Computed values

- tetragonal B₅N₄Sb in I4̄: DFT-PBEsol polycrystalline transverse sound velocity 6.511 km s⁻¹, Θ_D (elastic) 1073 K
- MgCd3Te3Se in Pm: DFT-PBEsol polycrystalline transverse sound velocity 1.573 km s⁻¹, Θ_D (elastic) 165.4 K
- In2Al3PAs4 in I-4m2: DFT (LDA) polycrystalline transverse sound velocity 2.864 km s⁻¹, Θ_D (elastic) 330.4 K
- monoclinic Nb₃VAu₄Al₄ in C2/m: MACE-MPA-0 (machine-learned potential) polycrystalline transverse sound velocity 2.252 km s⁻¹, Θ_D (elastic) 296.0 K
- orthorhombic BaCa₅Sr₃Mg₃ in Cmm2: PET-MAD-S 1.6 (machine-learned potential) polycrystalline transverse sound velocity 2.058 km s⁻¹, Θ_D (elastic) 195.4 K
- orthorhombic InB₄P₅ in Imm2: DFT-PBEsol polycrystalline transverse sound velocity 4.720 km s⁻¹, Θ_D (elastic) 653.0 K
- tetragonal LaY₃O in P4/mmm: DFT-HSE06 polycrystalline transverse sound velocity 2.422 km s⁻¹, Θ_D (elastic) 271.6 K
- Cd6Te3S2Se in Cm: Stillinger-Weber (force field) polycrystalline transverse sound velocity 2.170 km s⁻¹, Θ_D (elastic) 232.4 K
- orthorhombic Ca₄Au₄AsP₃ in Fmm2: PET-OMAD-S (machine-learned potential) polycrystalline transverse sound velocity 2.181 km s⁻¹, Θ_D (elastic) 263.1 K
- cubic BaRa₃F₈ in Pm3̄m: PET-MAD-S 1.6+D3(BJ) (machine-learned potential) polycrystalline transverse sound velocity 1.926 km s⁻¹, Θ_D (elastic) 230.3 K
- tetragonal Pt₄SO₃ in I4̄2m: PET-OMAD-S (machine-learned potential) polycrystalline transverse sound velocity 1.613 km s⁻¹, Θ_D (elastic) 226.4 K
- orthorhombic TiRhNiCu in Pmmm: DFT-PBEsol polycrystalline transverse sound velocity 3.336 km s⁻¹, Θ_D (elastic) 478.7 K